Simulation summary

PBEsol gives orthorhombic Zn₂HgSSe₂ (Imm2, No. 44) (remark: without LO-TO splitting) a highest Γ-point phonon frequency of 275 1/cm. vdW-DF3-opt2 gives SrAu2Ag2 (I4/mmm) a DOS near EF (about ±0.2 eV) of 0.373 states/eV per atom. r²SCAN predicts that a neutral missing Sc atom (next to 7 Ag, 1 Bi and 6 Sc) in orthorhombic BiAg₅Sc₆ (Immm, No. 71) (relative to the pure elements, supercell of 24 atoms) has a formation enthalpy of 1.4 eV. HISS gives a (0 1 0) slab of monoclinic AuCsSe₃ (C2/c, No. 15) (13.1 Å thick film) a calculated energy band gap of 2.7 eV.